[rev-vdW-DF2] hydroxylated α-cristobalite SiO2(101) (single silanols, 4.9 OH/nm²), band of the symmetric C-H stretch of CH3 bonded to Al (3 modes per cell) at the reacting site after the step O-SiMe3* + [AlMe2(OiPr)]2 → O-Al2Me3(OiPr)2* + SiMe4 (earlier: SiMe3(NMe2) binds at O-H and loses NMe2 as HNMe2), 1.6 nm² per periodic cell (remark: not checked against measurements; the product may have lower forms): surface-normal component of the infrared intensity per cell = 9.1 km/mol